Calculations on CrIrSi2 (chromium iridium silicide) (P21/c) with DFT (r2SCAN) yield an E_f of -0.4 eV atom⁻¹.
Calculations on the Ni-Be compound NiBe2 (P4/mmm) with DFT (r2SCAN) yield an E_f of -0.3 eV atom⁻¹.
Calculations on Cs4(CN)Br3 (Aem2) with DFT (r2SCAN) yield an E_f of -1.5 eV atom⁻¹.
Calculations on TiWS4 (titanium tungsten sulfide) (P1) with r2SCAN+rVV10 yield an E_f of -1.1 eV atom⁻¹.
With r2SCAN+rVV10, we obtain for Bi2RuO7 (bismuth ruthenium oxide) (P-1) an E_f of -1.1 eV atom⁻¹.
Calculations on MgAlGeN3 (P21) with DFT (r2SCAN) yield an E_f of -1.0 eV atom⁻¹.
Measurements on Nb2O5 (phase not stated) find a formation enthalpy of -462.96 kcal/mol (298 K). Calculations on ζ-Nb2O5 (non-spin-polarized) with r2SCAN+U+rVV10 yield an E_f of -3.0 eV atom⁻¹.
With r2SCAN+rVV10, we obtain for Ba2As (I4/mmm) an E_f of -1.1 eV atom⁻¹.
In the lab, Ni4B3 (Pnma) shows a formation enthalpy of -179.1 kJ/mol (orthorhombic, 298 K). With DFT (r2SCAN), we obtain for orthorhombic Ni4B3 an E_f of -0.3 eV atom⁻¹.
Calculations on ScAlTiO5 (scandium aluminum titanium oxide) (Pnma) with DFT (r2SCAN) yield an E_f of -3.4 eV atom⁻¹.
Experimentally, Cu3Al (phase not stated) has a formation enthalpy of -16.8 kcal/mol (298 K). With DFT (r2SCAN), we obtain for beta1-Cu3Al (Fm-3m) an E_f of -0.2 eV atom⁻¹.
With r2SCAN+rVV10, we obtain for LaCr3As3 (lanthanum chromium arsenide) (P4/nmm) an E_f of -0.5 eV atom⁻¹.
With r2SCAN+U, we obtain for W2Si2O7 (C2/m) an E_f of -2.4 eV atom⁻¹.
Calculations on Si2Se3 (C2) with r2SCAN+rVV10 yield an E_f of -0.4 eV atom⁻¹.
With DFT (r2SCAN), we obtain for the Ag-Zn compound Ag2Zn (I4/mmm) (non-spin-polarized) an E_f of 0.0 eV atom⁻¹.
With DFT (r2SCAN), we obtain for Fe2Nb4O13 (Cmmm) an E_f of -2.5 eV atom⁻¹.
Calculations on NiFe2SiO6 (P-1) with r2SCAN+U yield an E_f of -2.0 eV atom⁻¹.
With DFT (r2SCAN), we obtain for Sr3YGaN4 (strontium yttrium gallium nitride) (P-1) (non-spin-polarized) an E_f of -0.9 eV atom⁻¹.
With r2SCAN+rVV10, we obtain for Be3Sb2P4 (P-1) an E_f of -0.2 eV atom⁻¹.
Calculations on In2WN2 (P-6) with DFT (r2SCAN) yield an E_f of -0.2 eV atom⁻¹.
Calculations on BaPdO2 (barium palladium oxide) (Cmcm) with DFT (r2SCAN) yield an E_f of -1.8 eV atom⁻¹.
Calculations on LiTi2WN5 (lithium titanium tungsten nitride) (Cm) (non-spin-polarized) with DFT (r2SCAN) yield an E_f of -1.2 eV atom⁻¹.
Calculations on the Sc-Co-Ru compound Sc2Co3Ru (R-3m) (non-spin-polarized) with DFT (r2SCAN) yield an E_f of -0.2 eV atom⁻¹.
With DFT (r2SCAN), we obtain for V2AuGe (vanadium gold germanide) (P-1) an E_f of -0.3 eV atom⁻¹.
Calculations on YScF6 (yttrium scandium fluoride) (R-3m) with DFT (r2SCAN) yield an E_f of -4.1 eV atom⁻¹.
Calculations on InGaS (indium gallium sulfide) (P-3m1) with r2SCAN+rVV10 yield an E_f of -0.4 eV atom⁻¹.
Calculations on Nb2VO5 (niobium vanadium oxide) (Cmcm) with r2SCAN+U yield an E_f of -2.5 eV atom⁻¹.
With DFT (r2SCAN), we obtain for Zr7C2 (zirconium carbide) (R3m) an E_f of -0.5 eV atom⁻¹.
With DFT (r2SCAN), we obtain for the Mn-Rh-Ir compound Mn4RhIr (P4/mmm) an E_f of -0.4 eV atom⁻¹.
With r2SCAN+rVV10, we obtain for Fe2SBr2 (F222) an E_f of -0.6 eV atom⁻¹.
Calculations on CuAl2SbO6 (P-1) with r2SCAN+rVV10 yield an E_f of -2.3 eV atom⁻¹.
With DFT (r2SCAN), we obtain for TaGa2Ge2 (tantalum gallium germanide) (Cmcm) an E_f of -0.1 eV atom⁻¹.